With PBE, we obtain for Hf2IrAgSn2 [R3m] (+1.6% uniaxial strain along [1-100]) a calculated electronic band gap of 0.68 eV.
When unstrained LiBr (Fm-3m) is measured, the band gap is 7.9 eV. Calculations on LiBr [P6_3/mmc, no. 194] (biaxial ε_∥ = -2%, (10-10) plane) with PBE+SOC yield a calculated electronic band gap of 4.92 eV.
Calculations on a two-dimensional (2D) nanosheet of NiBi2Te4 with vdW-DF yield a calculated electronic band gap of 0.00 eV.
Calculations on GeSi5C6 [P3m1] (on the lattice of SnSi5C6) with PBE yield a calculated electronic band gap of 1.70 eV.